{"compound": "cubic NNb", "space_group": "Fm-3m", "system": "under a constant hydrostatic tension of 2 GPa, in tension along [111], other stresses relaxed, stress and strain counted from the hydrostatic state", "method": "r²SCAN", "remark": "in r2SCAN the structure is unstable, or nearly so, even before it's strained", "interatomic distance of the most elongated Nb-N neighbor pair at 0% strain in tension [angstrom]": 2.210, "interatomic distance of the most elongated Nb-N neighbor pair at 1% strain in tension [angstrom]": 2.212, "interatomic distance of the most elongated Nb-N neighbor pair at 2.5% strain in tension [angstrom]": 2.215, "interatomic distance of the most elongated Nb-N neighbor pair at 5% strain in tension [angstrom]": 2.221, "interatomic distance of the most elongated Nb-N neighbor pair at 7.5% strain in tension [angstrom]": 2.227, "interatomic distance of the most elongated Nb-N neighbor pair at 10% strain in tension [angstrom]": 2.235}